Simulation summary

With r²SCAN, we obtain for RhPSe (Pbca) a calculated bandgap energy of 1.08 eV.
With HSE06, we obtain for CeK2I2Cl4 (No. 12) a calculated bandgap energy of 2.20 eV.
With HSE06, we obtain for Pu2Cl2F3 (No. 12) a calculated bandgap energy of 1.63 eV.
Calculations on Cu7PSe6 (No. 198) with HSE06 yield a calculated bandgap energy of 0.94 eV.
Calculations on K3Sr2TcO6 (C2/m) with HSE06 yield a calculated bandgap energy of 1.76 eV.
Calculations on MgNiSn3 (Cmmm) with r²SCAN yield a calculated bandgap energy of 0.00 eV.
With HSE06, we obtain for 1T-PdSe2 a calculated bandgap energy of 0.00 eV. As measured, PdSe2 (orthorhombic, Pbca) has a band gap of 0.4 eV (polycrystal, thermal gap, p-type).
Calculations on MnRbGeBr5 (No. 15) with HSE06 yield a calculated bandgap energy of 3.17 eV.
Calculations on yttrium iron boride (Y3Fe13B2) (No. 191) with r²SCAN yield a calculated bandgap energy of 0.00 eV.
With HSE06, we obtain for RbLiAg2Te2 (C2/m) a calculated bandgap energy of 1.18 eV.
With r²SCAN, we obtain for intermetallic Y2Ga6Al (No. 164) a calculated bandgap energy of 0.00 eV.
Calculations on calcium indium vanadium oxide (Ca2InVO6) (No. 14) with HSE06 yield a calculated bandgap energy of 3.31 eV.
Calculations on NaSrCd2F8 (Pmmm) with HSE06 yield a calculated bandgap energy of 0.00 eV.
With r²SCAN, we obtain for intermetallic Ba4PdAu (No. 123) a calculated bandgap energy of 0.00 eV.
Calculations on Mg5Pd2Ag (Pbam) with r²SCAN yield a calculated bandgap energy of 0.00 eV.
With HSE06, we obtain for strontium technetium oxide (SrTcO3) (No. 74) a calculated bandgap energy of 2.63 eV.